Formula & System & Functional & Remark & Result \\
\hline
amorphous InGaZnO4 of low density (5.53 g/cm³) & In atom (bonded to 6 O; 3.41 Å from the defect) at an O vacancy with one H 2.7 Å away (charge -1; as H on metal; the missing O was bonded to 1 Ga and 2 Zn; the metals nearest to the vacant site are Ga at 1.4 Å, Zn at 1.8 Å, Ga at 2.9 Å, Zn at 3.4 Å and Ga at 3.7 Å) & DFT-r2SCAN & such values missed their lab check, which had only other elements; a learned potential made the glass; metals trap two of the electrons, and in HSE06 such forms are almost never as stable as charge +1 & ¹¹⁵In NQCC (C_Q) 140 MHz; quadrupole asymmetry parameter η 0.21 \\
amorphous multicomponent oxide with In, Ga and Zn cations in a mole ratio of 5:1:3 & In atom (bonded to 5 O at 2.06 to 2.25 Å), defect-free, quenched sample 6 & LAK on r2SCAN geometries & such values missed their lab check, which had only other elements; a learned potential made the glass & ¹¹⁵In NQCC (C_Q) -136 MHz \\
a-InZnO (In:Zn = 2:1) & In atom (bonded to 5 O and 1 H; to 5 O without the defect; 2.08 Å from the defect) at interstitial H (charge -1; as H on metal; nearest metals In at 1.8 Å, In at 2.1 Å, In at 2.4 Å, Zn at 3.0 Å and Zn at 3.1 Å) & LAK on r2SCAN geometries & such values missed their lab check, which had only other elements; a learned potential made the glass; usually not the lowest form at this charge & ¹¹⁵In NQCC (C_Q) 365 MHz \\
amorphous In-Ga oxide (In:Ga = 1:1) & In atom (bonded to 6 O; 2.36 Å from the defect) at an O vacancy (charge +2; the missing O was bonded to 3 In and 1 Ga; nearest metals In at 2.4 Å, In at 2.4 Å, Ga at 2.5 Å, In at 2.6 Å and Ga at 3.1 Å) & DFT-r2SCAN & such values missed their lab check, which had only other elements; a learned potential made the glass; includes a lasting rearrangement of the glass; the sign means little, as η is near 1 & ¹¹⁵In NQCC (C_Q) 329 MHz; quadrupole asymmetry parameter η 0.99 \\
a-InGaO (In:Ga = 1:2) & In atom (with a share of the trapped electrons; neighbours O at 2.14, 2.18, 2.25 and 2.31 Å; nearest metal Ga at 2.71 Å; 1.82 Å from the defect) at an O vacancy (charge 0; the missing O was bonded to 1 In and 2 Ga; nearest metals Ga at 1.7 Å, In at 1.8 Å, Ga at 2.4 Å, Ga at 3.4 Å and Ga at 3.4 Å) & LAK on r2SCAN geometries & such values missed their lab check, which had only other elements; a learned potential made the glass; it may ionize in a larger cell & ¹¹⁵In NQCC (C_Q) -246 MHz; quadrupole asymmetry parameter η 0.71 \\
a-InGaO (In:Ga = 2:1) & In atom (with a share of the trapped electrons; neighbours O at 2.09, 2.11, 2.14 and 2.45 Å; nearest metal In at 2.81 Å; 3.11 Å from the defect) at interstitial H (charge -1; as a hydroxyl; nearest metals Ga at 2.4 Å, In at 2.6 Å, Ga at 2.8 Å, In at 3.0 Å and In at 3.1 Å) & HSE06 on r2SCAN geometries & such values missed their lab check, which had only other elements; a learned potential made the glass; metals trap two of the electrons, and in HSE06 such forms are almost never as stable as charge +1 & ¹¹⁵In NQCC (C_Q) -211 MHz; quadrupole asymmetry parameter η 0.78 \\
amorphous In-Ga-Zn oxide (In:Ga:Zn = 3:1:1) & In atom (bonded to 5 O; 3.80 Å from the defect) at an O vacancy holding one H (charge -1; as H on metal; the missing O was bonded to 2 In and 2 Zn; nearest metals Zn at 1.8 Å, Zn at 1.9 Å, In at 2.1 Å, In at 2.6 Å and Zn at 3.7 Å) & DFT-r2SCAN & such values missed their lab check, which had only other elements; a learned potential made the glass; it may ionize in a larger cell; metals trap two of the electrons, and in HSE06 such forms are almost never as stable as charge +1 & ¹¹⁵In NQCC (C_Q) 117 MHz; quadrupole asymmetry parameter η 0.62 \\
a-InZnO (In:Zn = 1:2) & In atom (bonded to 5 O; 3.88 Å from the defect) at an O vacancy (charge 0; the missing O was bonded to 1 In and 3 Zn; nearest metals Zn at 1.5 Å, Zn at 1.7 Å, Zn at 1.8 Å, In at 2.8 Å and In at 2.9 Å) & HSE06 on r2SCAN geometries & such values missed their lab check, which had only other elements; a learned potential made the glass & ¹¹⁵In NQCC (C_Q) 168 MHz \\
amorphous In2O3 & In atom (bonded to 6 O; 3.68 Å from the defect) at an O vacancy with one H 2.1 Å away (charge -1; as H on metal; the missing O was bonded to 3 In; the metals nearest to the vacant site are In at 1.6 Å, In at 1.8 Å, In at 2.1 Å, In at 3.6 Å and In at 3.8 Å) & DFT-r2SCAN & such values missed their lab check, which had only other elements; a learned potential made the glass; it may ionize in a larger cell; metals trap two of the electrons, and in HSE06 such forms are almost never as stable as charge +1 & ¹¹⁵In NQCC (C_Q) 160 MHz; quadrupole asymmetry parameter η 0.81 \\
amorphous In-Ga-Zn oxide (In:Ga:Zn = 10:1:1) & In atom (bonded to 6 O at 2.06 to 2.49 Å), defect-free, quenched sample 7 & LAK on r2SCAN geometries & such values missed their lab check, which had only other elements; a learned potential made the glass & ¹¹⁵In NQCC (C_Q) -166 MHz \\
amorphous multicomponent oxide with In, Ga and Zn cations in a mole ratio of 2:1:1 & In atom (bonded to 6 O; 3.76 Å from the defect) at interstitial H (charge -1; as a hydroxyl; nearest metals Ga at 2.2 Å, Zn at 2.3 Å, In at 2.4 Å, In at 3.0 Å and In at 3.0 Å) & LAK on r2SCAN geometries & such values missed their lab check, which had only other elements; a learned potential made the glass; it may ionize in a larger cell; metals trap two of the electrons, and in HSE06 such forms are almost never as stable as charge +1; the sign means little, as η is near 1 & ¹¹⁵In NQCC (C_Q) -160 MHz \\
a-InGaO (In:Ga = 3:1) & In atom (neighbours O at 2.10, 2.10, 2.21, 2.27 and 2.50 Å; H at 1.84 Å; nearest metal Ga at 3.10 Å; 1.84 Å from the defect) at interstitial H (charge -1; as H on metal; nearest metals In at 1.8 Å, In at 2.3 Å, Ga at 2.4 Å, Ga at 2.6 Å and Ga at 2.9 Å) & LAK on r2SCAN geometries & such values missed their lab check, which had only other elements; a learned potential made the glass; it may ionize in a larger cell; usually not the lowest form at this charge; the sign means little, as η is near 1 & ¹¹⁵In NQCC (C_Q) -272 MHz; quadrupole asymmetry parameter η 0.91 \\
amorphous multicomponent oxide with In, Ga and Zn cations in a mole ratio of 3:2:1 & In atom (bonded to 5 O; to 6 O without the defect; 3.83 Å from the defect) at an O vacancy (charge 0; the missing O was bonded to 1 In and 2 Ga; nearest metals In at 1.7 Å, Ga at 1.8 Å, Ga at 2.6 Å, Ga at 3.1 Å and In at 3.8 Å) & DFT-r2SCAN & such values missed their lab check, which had only other elements; a learned potential made the glass & ¹¹⁵In NQCC (C_Q) -140 MHz; quadrupole asymmetry parameter η 0.79 \\
amorphous multicomponent oxide with In, Ga and Zn cations in a mole ratio of 1:4:1 & In atom (bonded to 5 O; 3.41 Å from the defect) at interstitial H (charge -1; as a hydroxyl; nearest metals Ga at 2.4 Å, In at 2.7 Å, Ga at 3.0 Å, Ga at 3.3 Å and Ga at 3.4 Å) & DFT-r2SCAN & such values missed their lab check, which had only other elements; a learned potential made the glass; metals trap two of the electrons, and in HSE06 such forms are almost never as stable as charge +1; includes a lasting rearrangement of the glass & ¹¹⁵In NQCC (C_Q) 163 MHz; quadrupole asymmetry parameter η 0.30 \\
amorphous In-Ga-Zn oxide (In:Ga:Zn = 4:2:3) & In atom (with a share of the trapped electrons; neighbours O at 2.08, 2.15 and 2.16 Å; nearest metal In at 2.83 Å; 4.87 Å from the defect) at interstitial H (charge -1; as a hydroxyl; nearest metals Zn at 2.4 Å, In at 2.7 Å, In at 2.8 Å, In at 2.8 Å and Ga at 3.4 Å) & HSE06 on r2SCAN geometries & such values missed their lab check, which had only other elements; a learned potential made the glass; it may ionize in a larger cell; metals trap two of the electrons, and in HSE06 such forms are almost never as stable as charge +1; includes a lasting rearrangement of the glass & ¹¹⁵In NQCC (C_Q) 302 MHz; quadrupole asymmetry parameter η 0.82 \\
amorphous In-Ga-Zn oxide (In:Ga:Zn = 4:1:1) & In atom (bonded to 6 O; 2.82 Å from the defect) at interstitial H (charge +1; as a hydroxyl; nearest metals Zn at 2.4 Å, Ga at 2.5 Å, In at 2.6 Å, In at 2.8 Å and In at 2.9 Å) & LAK on r2SCAN geometries & such values missed their lab check, which had only other elements; a learned potential made the glass; the sign means little, as η is near 1 & ¹¹⁵In NQCC (C_Q) -142 MHz \\